DFT results

When Bi2 O7 Sr2 in Imma (uniaxial strain ∥ [001]: -0.8%) is calculated with M06-SX, the calculated smallest direct gap is 2.382 eV. We ran mBJ on Cd5 Mg1 Te6 in C222 and found that its calculated smallest direct gap is 1.975 eV.